Calculated properties

Compound & Space group & Method & E_f [eV per atom] \\
\hline
PtPd₃Y₂Ba₂ & Pmm2 & DFT-r2SCAN & -0.8 \\
Ti₅CN₇ & P4/mmm & DFT-r2SCAN & -1.4 \\
TiYO₃Br & C2/m & DFT-r2SCAN & -3.3 \\
TlPb2BrCl6 & P21/c & r2SCAN+rVV10 & -1.2 \\
In₈La₅Sr₃ & Pm3̄m & r2SCAN+rVV10 & -0.6 \\
Ti2WAl2C4 & R-3m & DFT-r2SCAN & -0.5 \\
InAlO3 & C2/m & DFT-r2SCAN & -2.5 \\
BaKP₇ & P2₁/m & r2SCAN+rVV10 & -0.5 \\